Simulation summary

MgPd$_2$Cd$_2$ in #139 | r²SCAN | resistivity at 300 K 7.6 μΩ cm
Ti5ON4 in R-3m | r²SCAN | resistivity at 300 K 50.5 μΩ cm
ordered SnSe$_{0.5}$S$_{0.5}$ in #31 | r²SCAN+rVV10 | energy of formation -0.50 eV per atom
Mg5In in P-3m1 | r²SCAN | energy of formation -0.02 eV per atom
Ni2TaTe2 in C2/m | r²SCAN+rVV10, from the Fermi surface | mean plasma frequency 2.67 eV
Ca$_3$Ag$_4$Pb$_2$ in #187 | r²SCAN | density 7.16 g/cm³ | cohesive energy 2.98 eV/atom | states at Fermi level 0.253 per eV per atom
TlBrO3 in R3m | HSE06 | theoretical band gap 4.79 eV
zinc-blende CuCl | r²SCAN+rVV10 | density 4.36 g/cm³ | energy above competing phases 55 meV/atom | cohesive energy 3.30 eV/atom [expt.: density = 4.136 g/cm³ (nantokite, 298 K), cohesive energy = 143 kcal/mol (four-coordinate structure)]